First-principles data

Formula; Space group; Method; Interband imaginary permittivity ε″ at 0.5 eV; Interband imaginary permittivity ε″ at 0.75 eV; Interband imaginary permittivity ε″ at 1 eV; Interband imaginary permittivity ε″ at 1.25 eV; Interband imaginary permittivity ε″ at 1.5 eV; Interband imaginary permittivity ε″ at 2 eV
HgGeSe; P21/m; r2SCAN+rVV10; 6.1; 15; 28; 22; 22; 22